RuRh2CaO6 in R3, No. 146 by r²SCAN → mean Bader basin volume (Ca) 11.0 Å³, mean Bader basin volume (Rh) 12.3 Å³, mean Bader basin volume (Ru) 11.1 Å³, mean Bader basin volume (O) 11.2 Å³
Sn2MgO3 in Pnma, No. 62 by r²SCAN → mean Bader basin volume (Mg) 5.1 Å³, mean Bader basin volume (Sn) 21.8 Å³, mean Bader basin volume (O) 15.1 Å³
Pt5IrLa6 in C2/m, No. 12 by r²SCAN → mean Bader basin volume (La) 21.6 Å³, mean Bader basin volume (Ir) 31.7 Å³, mean Bader basin volume (Pt) 32.1 Å³
ScY3Ba3Se8 in R-3m, No. 166 by r²SCAN+rVV10 → mean Bader basin volume (Ba) 28.1 Å³, mean Bader basin volume (Y) 15.7 Å³, mean Bader basin volume (Sc) 11.6 Å³, mean Bader basin volume (Se) 37.1 Å³
SnBi4S7 in P21/m, No. 11 by r²SCAN+rVV10 → mean Bader basin volume (Bi) 22.9 Å³, mean Bader basin volume (Sn) 22.5 Å³, mean Bader basin volume (S) 27.2 Å³
Au4Pt3Ca2 in Fmmm, No. 69 by r²SCAN → mean Bader basin volume (Ca) 12.5 Å³, mean Bader basin volume (Pt) 19.5 Å³, mean Bader basin volume (Au) 21.8 Å³
Fe2Ti3Zr in P4/mmm, No. 123 by r²SCAN → mean Bader basin volume (Zr) 21.9 Å³, mean Bader basin volume (Ti) 11.9 Å³, mean Bader basin volume (Fe) 17.8 Å³
copper(I) iodide in P3m1, No. 156 by r²SCAN+rVV10 → mean Bader basin volume (Cu) 14.4 Å³, mean Bader basin volume (I) 37.9 Å³